DFT results

Formula; Symmetry; Theory; Result
C28H18Br4CuF2N2O2; #5; r2SCAN+rVV10; "minimum H–C interatomic distance 1.08 angstrom; minimum C–O interatomic distance 1.29 angstrom; minimum N–C interatomic distance 1.29 angstrom; minimum C–F interatomic distance 1.35 angstrom; closest C–C contact distance 1.38 angstrom; minimum C–Br interatomic distance 1.89 angstrom"
Pd3Ti2Zr; #123; r²SCAN; "ω_p 4.73 eV; RMS Fermi velocity 4.17 ×10⁵ m/s; ρ·λ 9.65 ×10⁻¹⁶ Ω m²; minimum plasma energy ħω_p 4.60 eV; maximum plasma frequency 4.98 eV; best-axis ρλ 9.64 ×10⁻¹⁶ Ω m²"
Zn2Au2Ba; #139; r²SCAN; "5p-projected electron count per Ba site in the occupied bands 6.0; mean energy of the filled barium 5p states measured from the Fermi level -13.75 eV; 5d-projected electron count per Au site in the occupied bands 9.8; mean energy of the filled gold 5d states measured from the Fermi level -4.75 eV; 3d-projected electron count per Zn site in the occupied bands 10; mean energy of the filled zinc 3d states measured from the Fermi level -7.49 eV"
InSc4S2; #63; r²SCAN; "ω_p 2.70 eV; RMS Fermi velocity 2.98 ×10⁵ m/s; ρ·λ 20.9 ×10⁻¹⁶ Ω m²; minimum plasma energy ħω_p 1.84 eV; maximum plasma frequency 3.39 eV; best-axis ρλ 13.6 ×10⁻¹⁶ Ω m²"